1. Rh2YB2C [I4/mmm]: optB88-vdW lowest optical phonon at the zone centre (negative if imaginary) 108.8 cm⁻¹
2. Cd5Hg3S7Se [P3m1]: Stillinger-Weber (force field) shear modulus (Hill average) 33.06 GPa, Young's modulus (Hill average) 84.35 GPa, elastic constant C11 109.2 GPa, elastic constant C12 41.15 GPa, elastic constant C13 37.40 GPa, elastic constant C33 114.1 GPa
3. PdNiY2As2 [Pmc2_1], uniaxial strain ∥ [010]: -0.8%: r²SCAN lattice constant a 4.161 Å, lattice constant b 7.178 Å, lattice constant c 7.670 Å, density 7.144 g/cm³, mean distance to the nearest neighbour 2.571 Å, shortest distance from Ni to its first shell of neighbours 2.316 Å
4. Pt6Ba2Si [C2/m]: HSE06 calculated band gap 0.0 eV
5. HgIn4S3 [P2/c]: PBEsol volume 23 Å³ per atom
6. Ga7InSe5S3 [P3m1], -1.5% equibiaxial strain in (0001): rev-vdW-DF2 calculated band gap 1.1 eV
7. Mo2SnS5Te [P3m1]: LDA (remark: doubtful: it includes the strain energy of another functional's geometry) energy of formation -0.6 eV per atom
8. Rh3Ta2Y2 [R-3m]: PBEsol+DMFT largest lasting moment of a d shell in the paramagnet 0.075 μB, largest instantaneous moment of a d shell 1.256 μB, mass enhancement of the quasiparticles 1.036